Computed values

## Cd<sub>2</sub>CuMn [P4/mmm, no. 123], +1.2% biaxial strain in the (001) plane
DFT (PBE) results
magnetic moment: 0.94 μ_B/atom

## Co<sub>2</sub>FeMn [P4mm, no. 99], +1% uniaxial strain along [100]
WC results
remark: doubtful
magnetic moment: 0.75 μ_B/atom

## Cr<sub>2</sub>CuO<sub>4</sub> [Fd-3m, no. 227]
rSCAN results
magnetic moment: 0.71 μ_B/atom
measured: Cr2CuO4 (spinel): saturation moment per atom 0.1 μB (4.2 K, at 7.4 kG)

## Pd<sub>2</sub>CoFe [Fm-3m, no. 225], on the lattice of FeCoNi2
DFT (PBE) results
magnetic moment: 1.22 μ_B/atom

## SiMoTa<sub>2</sub>O<sub>8</sub> [P-4m2, no. 115]
DFT (PBE) results
magnetic moment: 0.25 μ_B/atom

## Mn<sub>2</sub>Se<sub>3</sub> [R-3c, no. 167], on the lattice of Mn2S3
revTPSS results
magnetic moment: 0.00 μ_B/atom

## VTi<sub>2</sub>HfO<sub>8</sub> [P2, no. 3], -0.8% biaxial strain in the (010) plane
WC results
magnetic moment: 0.08 μ_B/atom

## Cr<sub>4</sub>ZnCuO<sub>8</sub> [I-4m2, no. 119]
DFT-LDA results
magnetic moment: 0.00 μ_B/atom